DFT results

r2SCAN+rVV10 with HSE06 band edges gives tetragonal Ba₂CaWO₆(101) grown on 4H SiC(10-10) a valence-band edge of Ba₂CaWO₆ above that of SiC of -1.73 eV and a conduction-band edge of Ba₂CaWO₆ above that of SiC of -0.630 eV.